At the r2SCAN level, the Ta-B pair (Ta on Cu's site and interstitial B) in Cu (copper) in No. 225 (108-site supercell, 4.14 Å apart, sharing 1 host neighbour, B beside 6 Cu) (remark: not checked against measurements; the lone B has another site of nearly the same energy) shows a binding energy (positive for attraction) of -0.015 eV.